Relaxed structures from a DFT study of the aqueous oxidation of the Si-Sb bond of Si(OH)3-SbH2 (a cluster model of antimony-doped silicon) by H2O2; 3 further explicit waters, multistep oxidation

They can include metastable forms and fragments. Learned potentials proposed many of the starting structures.

The reactants' complex (13 H, 8 O, 1 Sb and 1 Si atoms, singlet), relaxed in B3LYP-D4 in a continuum of water:
23
pbc="F F F"
O -2.233 0.654 -1.348
Si -1.155 -0.564 -1.164
O -1.083 -0.938 0.445
O -1.784 -1.903 -1.898
Sb 1.198 0.132 -2.002
O -0.049 1.87 1.849
O -0.968 0.923 2.426
O 2.163 0.401 1.612
O 1.183 -2.187 1.228
O -1.299 2.954 -0.338
H -1.939 1.549 -1.019
H -0.307 -1.476 0.748
H -1.807 -1.925 -2.867
H 0.762 -0.233 -3.626
H 1.783 -1.466 -1.754
H 0.803 1.346 1.76
H -1.112 0.273 1.688
H 1.873 -0.531 1.48
H 2.606 0.64 0.782
H 1.171 -2.794 1.986
H 1.616 -2.677 0.51
H -0.638 3.347 -0.928
H -0.784 2.606 0.431

The products' complex (13 H, 8 O, 1 Sb and 1 Si atoms, singlet), relaxed in B3LYP-D4 in a continuum of water:
23
pbc="F F F"
O -0.254 -1.176 -1.893
Si -1.438 -0.572 -0.946
O -1.689 1.032 -1.148
O -2.778 -1.35 -1.499
Sb -2.114 -0.492 2.366
O -1.102 -0.902 0.617
O 2.43 1.933 -0.419
O -0.102 2.634 0.303
O 1.365 -1.796 1.325
O 2.275 -0.747 -0.979
H 0.688 -1.016 -1.638
H -1.113 1.65 -0.62
H -3.638 -1.054 -1.167
H -3.642 -0.405 1.57
H -1.924 1.214 2.203
H 0.44 -1.534 1.086
H 3.091 2.054 0.28
H 0.835 2.38 0.097
H -0.245 2.362 1.223
H 2.105 -1.211 -0.116
H 1.352 -2.763 1.37
H 3.019 -1.206 -1.397
H 2.441 0.965 -0.619

An intermediate (13 H, 8 O, 1 Sb and 1 Si atoms, singlet), relaxed in B3LYP-D4 in a continuum of water:
23
pbc="F F F"
O 2.493 0.323 0.585
Si 1.076 0.615 -0.133
O -0.215 0.92 0.698
O 1.384 1.424 -1.501
Sb 0.372 -1.85 -1.089
O -0.436 -0.555 2.932
O -1.496 -1.766 -1.793
O 2.275 -0.879 2.94
O -2.324 0.76 -0.941
O -0.831 2.071 -2.842
H 2.473 -0.114 1.49
H -3.183 0.984 -0.554
H 0.591 1.72 -2.038
H 1.071 -2.614 -2.422
H 0.203 -3.153 -0.024
H -0.905 -1.371 2.7
H -0.431 -0.01 2.096
H 2.659 -0.375 3.674
H 1.292 -0.818 3.065
H -1.001 3.026 -2.868
H -1.643 0.867 -0.218
H -1.904 -0.909 -1.521
H -1.518 1.701 -2.237

An intermediate (13 H, 8 O, 1 Sb and 1 Si atoms, singlet), relaxed in B3LYP-D4 in a continuum of water:
23
pbc="F F F"
O 0.989 0.524 0.17
Si 0.449 -0.711 0.959
O 0.056 -0.572 2.522
O 1.068 -2.192 0.754
Sb -2.32 -1.168 -1.079
O 0.263 2.963 0.99
O -0.902 -1.35 -2.485
O -0.529 1.882 3.36
O 0.662 0.841 -2.448
O 1.094 -3.041 -1.76
H 0.804 0.767 -1.46
H -0.191 0.336 2.869
H 0.815 -3.966 -1.842
H -2.331 0.551 -1.132
H -1.083 -0.988 0.296
H 1.057 3.515 1.048
H 0.332 -2.504 -2.103
H -0.369 -0.511 -2.578
H -0.285 2.4 2.549
H 0.178 1.671 -2.574
H 0.579 2.08 0.646
H -1.482 2.022 3.477
H 1.144 -2.55 -0.18

An intermediate (13 H, 8 O, 1 Sb and 1 Si atoms, singlet), relaxed in B3LYP-D4 in a continuum of water:
23
pbc="F F F"
O 0.627 1.405 0.001
Si 0.94 -0.229 -0.62
O 0.751 -0.932 0.915
O -0.514 -0.135 -1.484
Sb 3.285 0.547 -1.581
O 1.438 -1.757 -1.415
O 0.357 -2.779 -1.469
O -2.837 1.124 -0.878
O -1.512 1.844 1.211
O -1.256 -0.294 2.623
H 1.38 1.794 0.47
H 0.962 -1.877 0.937
H -0.715 -0.977 -1.924
H 4.182 -0.786 -0.975
H 3.652 1.474 -0.175
H 0.487 -3.131 -2.366
H -1.52 1.059 1.866
H -2.182 1.612 0.478
H -2.032 0.621 -1.174
H -0.903 -0.167 3.517
H -0.58 1.721 0.716
H -3.526 0.456 -0.743
H -0.485 -0.592 2.07

An intermediate (13 H, 8 O, 1 Sb and 1 Si atoms, singlet), relaxed in B3LYP-D4 in a continuum of water:
23
pbc="F F F"
O 1.706 1.916 -0.528
Si 0.115 1.975 -0.673
O -0.242 3.302 -1.537
O -0.826 1.817 0.613
Sb -0.507 -0.072 -2.231
O -0.59 -1.752 -1.211
O -2.811 -1.579 0.504
O 2.892 -0.087 0.512
O -0.821 -0.278 2.081
O 0.905 -1.65 0.828
H 2.194 1.122 -0.087
H -1.165 3.589 -1.625
H -0.811 0.999 1.233
H 0.554 -0.439 -3.486
H -2.029 -0.091 -2.942
H 0.062 -1.732 -0.389
H -2.119 -1.708 -0.183
H 2.13 -0.766 0.677
H 3.248 0.128 1.387
H -0.586 -0.146 3.011
H -0.088 -0.883 1.661
H -2.312 -1.134 1.217
H 1.102 -2.533 1.17
